Simulation summary

InAlSi<sub>2</sub>S<sub>6</sub> in P1 was studied in derived from the RPA on formation and cohesion (on r²SCAN's orbitals), where its formation energy per S atom by the RPA equals -1.49 eV.